Simulation summary

compound & symmetry & method & remark & average DOS within approximately ±0.2 eV of the Fermi level [states/eV per atom] & mean Fermi speed [10⁵ m/s] \\
\hline
hcp iron & P6$_3$/mmc & r²SCAN & doubtful & 1.200 & 3.720 \\